Simulation summary

formula, symmetry, method, remark, calculated band gap [eV]
Ni2IrCu, Cmmm, HSE06, -, 0.00
F₂O₂Rb₃, "Immm, #71", HSE06, -, 2.76
Na2PSe2S, C2/m, HSE06, -, 2.89
Ce4Mn4O11, Pm, HSE06, -, 1.83
Cm₂Zr₂O₇, "Fd-3m, #227", HSE06, -, 4.08
Br₅Cs₂NbS, "I4mm, #107", r2SCAN+rVV10, -, 1.54
CdCl₈Pb₃, "C222, #21", HSE06, -, 3.61
As₂Pb₃Te₆, "R-3m, #166", HSE06, -, 0.58
L21 CrRu₂Si, -, HSE06, -, 0.57
Ag2PdF6, P-31m, HSE06, -, 2.27
CuAlTeS, I212121, HSE06, -, 1.77
Cr₂LaO₈Sm, "I-4m2, #119", HSE06, 4f levels left out, 2.17
O₁₀Pa₄Pu, "R-3m, #166", HSE06, -, 0.00
Ni₃Pd₂Se₈, "C2/m, #12", HSE06, -, 0.00
Cr₂NiS₄, "C2/m, #12", HSE06, -, 1.58
NpRb₂S₄, "I4/mmm, #139", HSE06, -, 1.00